Simulation summary

r²SCAN+rVV10 run on H2S adsorbed on GaN(0001), with three Cl for every four top Ga atoms, coverage 0.95 per nm², intact (remark: the slab has an unscreened polarization field; a bond of the surface opens) finished: shortest adsorbate–surface S–Ga distance = 2.37 angstrom, min. d(H···Cl), H-bond with the adsorbed molecule's S-H as the donor = 2.06 angstrom, largest change in S-H bond length on adsorption = 0.031 angstrom